P21/c monoclinic phase of Hf0.5Zr0.5O2 with Sc dopants on 12.5% of cation sites and Nb co-dopants on 12.5%, σ = 0, single SQS configuration, Hf12Zr12Sc4Nb4O64 / r2SCAN+rVV10 (remark: not checked against measurements) / shortest cell edge in the pseudocubic setting 5.081 Å / second-longest pseudocubic lattice parameter 5.182 Å / long-axis lattice parameter of the pseudocubic cell 5.251 Å
amorphous SiO2 with 4.1 OH per nm², reaction O-H* + Hf(MeCp)2Me(OMe) → O-Hf(MeCp)2(OMe)* + CH4 (Hf(MeCp)2Me(OMe) = methoxo(methyl)bis(methylcyclopentadienyl)hafnium) at a full inhibitor layer of butylphosphonic acid (bound by BuPO3H2 + OH* → PC4H10O3* + H2O; 3.4 per nm²), less one molecule per cell,, 1.45 nm² cell, gas at 10 Pa / transition-state theory on rev-vdW-DF2//r2SCAN+rVV10 (remark: not checked against measurements; a spectator ligand has slipped on or left its metal; one patch of a glass that a learned potential made; the slab has a lower form; with estimated vibrations) / log10 of the site-normalized net reaction rate in s⁻¹ at 150 °C, with competing channels neglected -10.9 / log10 of the site-normalized net reaction rate in s⁻¹ at 250 °C, with competing channels neglected -9.6 / log10 of the site-normalized net reaction rate in s⁻¹ at 350 °C, with competing channels neglected -8.6
amorphous multicomponent oxide with In, Ga and Zn cations in a mole ratio of 1:3:6, Zn atom (bonded to 4 O; 2.60 Å from the defect) at interstitial H (charge -1; as a hydroxyl; nearest metals Zn at 2.5 Å, Zn at 2.5 Å, Zn at 2.6 Å, Zn at 2.8 Å and Zn at 3.0 Å) / HSE06 on r2SCAN geometries (remark: such values missed their lab check; a learned potential made the glass; it may ionize in a larger cell; metals trap two of the electrons, and in HSE06 such forms are almost never as stable as charge +1) / ⁶⁷Zn quadrupolar coupling constant C_Q 32.3 MHz
Ga-Zn-O in the amorphous phase (Ga:Zn at. ratio 1:5), O atom (bonded to 1 Ga and 2 Zn; 2.92 Å from the defect) at an O vacancy holding one H (charge -1; as H on metal; the missing O was bonded to 4 Zn; nearest metals Zn at 1.4 Å, Zn at 1.6 Å, Zn at 1.8 Å, Zn at 2.2 Å and Zn at 3.6 Å) / r2SCAN (remark: not checked against measurements; a learned potential made the glass; metals trap two of the electrons, and in HSE06 such forms are almost never as stable as charge +1; without the cell's charged background, about 0.2 eV higher per unit of positive charge; with the core hole its sign may differ) / O 1s binding energy shift in the initial-state approximation, relative to the O mean in the pristine film -0.42 eV / initial-state chemical shift of the O 1s XPS binding energy from the same atom's defect-free value -0.22 eV
amorphous Al2O3 surface with an OH density of 7.2 nm⁻², reaction [C2H3O2]* + HfCl4 → Cl* + [C2H3O2]HfCl3* at a full inhibitor layer of acetic acid (bound by AcOH + OH* → C2H3O2* + H2O; 5.4 per nm²), 1.11 nm² periodic slab model / ωB97M-V//r2SCAN+rVV10 (remark: not checked against measurements; one patch of a glass that a learned potential made; the reference layer relaxed to a lower form; the slab has a lower form) / transition-state level, with the zero of energy at the separated reactants 0.03 eV / activation energy from the adsorbed state 2.07 eV / reaction energy from the separated reactants to the adsorbed products 0.03 eV
pristine p(2×2)-reconstructed Si(100) with buckled dimers, F atom (bonded to Si of the surface; one of 2 alike) of reacted F2 (split into 2 × F (on Si)), surface concentration Γ = 0.85 nm⁻² / r2SCAN ΔSCF on r2SCAN+rVV10 geometries (remark: other products may be lower) / F 1s BE (vs. E_vac of the adsorbate-free surface, one-point calibration to experiment) 690.42 eV
breakdown of Mo(CH2CHCH2)(CO) already adsorbed on molybdenum (321) into Mo(CH2CHCH2)* and CO* / harmonic transition-state theory on optB88-vdW//rev-vdW-DF2 (remark: the same calculation in rev-vdW-DF2 missed its lab check on barriers; the saddle has no imaginary mode on a rigid slab) / decadic logarithm of the forward rate coefficient in s⁻¹ at 200 °C 4.4 / decadic logarithm of the forward rate coefficient in s⁻¹ at 300 °C 5.8 / decadic logarithm of the forward rate coefficient in s⁻¹ at 400 °C 6.9 / log10 of the reverse reaction rate per site in s⁻¹ at unit coverages and 300 °C 8.6
gaseous (hexafluoroacetylacetonato)(vinyltrimethylsilane)copper (Cu(hfac)(vtms)), Cu atom (bonded to 2 O and 2 C), isolated gas-phase molecule / PBEsol ΔSCF on r2SCAN+rVV10 geometries (remark: its lab check passed, but lacked some of these elements; its calibration, in a metal, may not carry over; less sure for a transition metal in a compound) / Cu 2p3/2 binding energy (referenced to the vacuum level, calibrated to one measured line) 939.71 eV
slab model of the monoclinic ZrO2 (001) surface (P21/c, free-standing, 6 cation layers), H2O coverage of 4 per 27 Å² on each side / r2SCAN on r2SCAN+rVV10 geometries (remark: the same calculation in r2SCAN+rVV10 missed its lab check) / surface energy (mean of both faces, relative to the crystal and free H2O at 0 K) -0.94 J m-2 / binding energy per adsorbed H2O relative to the pristine film (negative for favorable binding) -1.057 eV
HfO2 (space group Pca2_1), K at an interstitial site (K(i)) / HSE06 (remark: this charge state isn't settled) / K–O nearest-neighbour bond length for charge -1 2.26 Å
elementary step Al(C2H5)3* + TiF4* → Al(C2H5)3F* + TiF3* on Al-terminated Al3Ti(110) / harmonic transition-state theory on r2SCAN+rVV10//rev-vdW-DF2 (remark: the same calculation in rev-vdW-DF2 missed its lab check on barriers; may include the slab's own magnetism; only an estimate, as no saddle converged; a reactant or product has no intact minimum) / log10 of the reverse reaction rate per site in s⁻¹ at unit coverages and 300 °C 6.2
CH2CH2CH2CH2CHCH ring adsorbed on Co(0001) / rev-vdW-DF2 / d(C_ads–Co_surf), shortest 2.07 Å / d(H_ads–Co_surf), shortest 1.83 Å / C–H bond length in the adsorbate 1.14 Å / length of the longest C-C bond within the adsorbed species 1.55 Å
dissociative electron attachment to gas-phase Co(CO)3(NO) forming NO⁻ and Co(CO)3 / PBE0-D3(BJ)//ωB97X-D3(BJ) (remark: not checked against measurements) / thermochemical onset at 0 K 1.63 eV
hydroxylated (0001) surface of wurtzite-type ZnO, bearing 5.6 bridging OH groups per square nanometre, reaction O-H* + O-Sn(NMe2)3* → (O)2Sn(NMe2)2* + HNMe2 (later ligand exchange; following O-H* + Sn(NMe2)4 → O-Sn(NMe2)3* + HNMe2; the grafted Sn is bonded to one O and one OH of the surface), 1.08 nm² simulation cell / r2SCAN+rVV10 (remark: the polar slab has an unscreened field) / net charge of the reacting Zn atom from Bader analysis of the transition state 1.35 e / net charge of the reacting O atom from Bader analysis of the transition state -1.27 e / net charge of the reacting H atom from Bader analysis of the transition state 0.55 e / net charge of the reacting Sn atom from Bader analysis of the transition state 2.28 e / net charge of the reacting N atom from Bader analysis of the transition state -1.21 e
α-AlF3(11-20), ligand transfer F* + Sn(acac)2 → acac* + SnF(acac), which hands acac to a top Al atom (originally bonded to 5 F), 1.39 nm² cell / ωB97M-V//r2SCAN+rVV10 (remark: not checked against measurements) / E_ads before reaction (negative = bound) -2.52 eV / ΔE (separated reactants → separated products) -1.72 eV / reaction energy with products still adsorbed, relative to the separated reactants -2.03 eV / desorption energy of the volatile product 0.30 eV
Cu substituting for Al at the coincidence interface of Al3Sc(111) with Ti-terminated TiN(111), substituting for Al 3.6 Å from the interface plane, one solute atom per 0.87 nm², matched at 1:4 surface cells, rotated by 0°, TiN strained by -3.4% and -3.4% / r2SCAN (remark: not checked against measurements; an idealized interface, with no sites tried inside the TiN) / segregation energy E_seg (zero: solute substituting in bulk Al3Sc, negative: bound) 0.21 eV
GaAs (space group F-43m), under hydrostatic tension / r2SCAN / minimum Ga–As distance at maximum stress among atoms that are neighbors in the unstrained crystal 2.8 Å / length of the longest original Ga–As bond at the stress maximum 2.80 Å
aqueous cleavage of the Ge-O bond of GeH3-OH by H2O2 (keeping its O-O bond), extra explicit waters: 3, etchant: 1 M, mechanism: associative / LC-ωPBE-D3(BJ)/SMD//B3LYP-D4 (remark: this method missed its lab check; the change with temperature is unreliable) / common logarithm of the transition-state theory (TST) rate per bond per second in 1 molar etchant at 80 °C -1.9
reaction RhCp(CO)2* + O* → Rh(CO)2* + cyclo[CH(O)CHCHCHCH]* on Rh(111) / RPBE//rev-vdW-DF2 (remark: this method puts whole depositions too far uphill) / ΔEr (each adsorbed species calculated separately) 0.71 eV
fragmentation of adsorbed SiBr2CH3 into CH3 and SiBr2 adspecies on Si-terminated TaSi2(10-12) / optB88-vdW//rev-vdW-DF2 (remark: the same calculation in rev-vdW-DF2 missed its lab check) / Ea from the adsorbed reactant 0.94 eV
GaN (space group P6_3mc), Fe substituting for Ga at a mixed (a+c) threading dislocation, Burgers vector b = 1/3⟨11-23⟩, ξ ∥ [0001], glide plane (1-100), most stable core structure found, defect spacing of 10.4 Å along the dislocation line / r2SCAN / nearest-neighbor distance of Fe at the dislocation core, charge state 0 1.78 Å / Löwdin charge on Fe at the dislocation core in charge state 0 1.22 e / Hirshfeld magnetic moment of Fe at the dislocation core in charge state 0 2.61 μ_B / distance from the dislocation core center to the most stable site, q = 0 4.6 Å / excess Voronoi volume of its most stable site in the clean dislocation core, for charge state 0 8.5 %
wurtzite AlN (space group P6_3mc), complex formed by H at an interstitial site and a N monovacancy (H(i)–V(N)), charge -1, spin 1/2, about C1 symmetry, nucleus: Al with 4 N at 1.87 to 1.89 Å, 3.08 Å from the atom with the most spin / HSE06 (remark: the isotropic part lacks core polarization) / ²⁷Al Fermi contact coupling A_iso 20.0 MHz / axial part b of the aluminum-27 hyperfine interaction (A∥ = A_iso + 2b) 1.73 MHz
amorphous multicomponent oxide with In, Ga and Zn cations in a mole ratio of 2:1:3, O atom (bonded to 2 In and 2 Zn; 2.80 Å from the defect) at interstitial H (charge -1; as H on metal; nearest metals Zn at 1.7 Å, In at 2.0 Å, Zn at 3.0 Å, In at 3.0 Å and Zn at 3.5 Å) / HSE06 on r2SCAN geometries (remark: such values missed their lab check; a learned potential made the glass; usually not the lowest form at this charge) / ¹⁷O quadrupole coupling C_Q (eQV_zz/h) 3.28 MHz
N(CH3)2/t-MoSi2(112), Si-terminated surface, periodic surface cell of 1.24 square nanometres / RPBE//rev-vdW-DF2 (remark: not checked against measurements; the surface itself rearranges; a forced packing, past saturation) / mean energy of formation per adspecies at a surface density of 7.3 nm⁻², relative to CH4(g), NH3(g) and H2(g) 3.46 eV
RuO_ads on ruthenium (10-11) / rev-vdW-DF2 (remark: this method missed its lab check) / ΔEf (vs. Ru(s), H2O(g), H2(g)) 0.38 eV
the reactant complex of the gas-phase protolysis TaF5 + CH3CH(CH3)OH → Ta(CH3CH(CH3)O)F4 + HF, singlet / ωB97M-V//ωB97X-D3(BJ) (remark: not checked against measurements) / enthalpy minus the summed enthalpies of the isolated reactants, all at 298 K -116.8 kJ/mol
cleavage of the Si–N bond by aqueous HF2⁻ in the Si(CH3)3-NHSiH3 cluster model of SiCN, extra explicit waters: 3, etchant: 1 M, mechanism: associative / ωB97M-V/C-PCM//B3LYP-D4 (remark: this method missed its lab check; ωB97M-V's Si-N barriers are far below those from measured etch rates) / activation free energy at 25 °C (largest rise from the reactants or any earlier minimum) 94.0 kJ/mol / common logarithm of the transition-state theory (TST) rate per bond per second in 1 molar etchant at 25 °C -3.7
O-deficient Sn-doped monoclinic ZrO2 (P21/c), 6.25% of cations replaced by Sn and 1.56% of O sites vacant without charge compensation, σ = 0, single SQS configuration, Zr30Sn2O63 / HSE06 on r2SCAN+rVV10 geometries (remark: not checked against measurements) / computed energy band gap (counting any defect levels) 3.41 eV
stack of MoS2, MoS2 and WS2 (bottom to top) in AbA BaB CbC stacking, anion positions in capital letters, lowest plane first, strained to remove the lattice mismatch / LDA (remark: not checked against measurements) / VBM relative to the vacuum level above -5.377 eV / CBM energy referenced to the top-surface vacuum level -4.393 eV
the gas-phase ion-pair formation e⁻ + Ta(NtBu)(NMe2) → Ta(NtBu)⁺ + NMe2⁻ + e⁻ / PBE0-D3(BJ)//ωB97X-D3(BJ) (remark: not checked against measurements; a ground state's spin is unsure) / thermochemical onset at 0 K 10.03 eV
bare Ag(111), ordered monolayer of the carboxylic acid C5H10O2 (R-COOH → RCOO* + ½ H2, R = butyl), 4.63 molecules per nm², 1 per cell / optB88-vdW on rev-vdW-DF2 geometries (remark: this kind of calculation missed its lab check; such changes were mostly too negative; noisy by about 0.05 eV) / work function change upon coating -0.48 eV
O-vacancy defect in a-In-Ga-Zn-O of metal composition In:Ga:Zn = 3:1:2 (atomic), 168-atom supercell, sample 2 / HISS (remark: a learned potential made the glass; not checked against measurements) / long-range diffusion barrier relative to the most stable site, q = +2 1.37 eV